DFT results

ωB97M-V//ωB97X-D3(BJ) predicts that the gas-phase dissociation GeMe(NH2)3 → Ge(NH2)3 + CH3 (remark: not checked against measurements) has a bond dissociation energy at 0 K of 3.33 eV.